First-principles data

Compound  Symmetry  Method  ΔH_mix relative to MgZnSi₂P₄ (I4̄) and MgZnSi₂Sb₄ (I4̄) [meV per atom]  Harmonic average of the effective mass of holes over crystal directions [m₀]
ordered Mg₀.₅Zn₀.₅SiSb₀.₅P₁.₅  P1  HSE06 hybrid DFT  37.63  0.282